Calculations on the (021) surface of La3SbSe6 in Cmc21 (ending in Se over Sb, from the bulk band edges) with HSE yield an electron affinity χ of 3.6 eV.